A-type La₂O₃, nitrogen-germanium pair (N_O–Ge_La), charge +3, spin 1/2, on the O site with 4 La at a mean 2.39 Å, about C1 symmetry, nucleus: La with 7 O at 2.39 to 2.75 Å, 5.37 Å from the atom with the most spin by HSE06 (remark: the isotropic part lacks core polarization) → ¹³⁹La isotropic hyperfine coupling constant 5.78 MHz, ¹³⁹La dipolar hyperfine term A_dip (A∥ = A_iso + 2A_dip) 1.57 MHz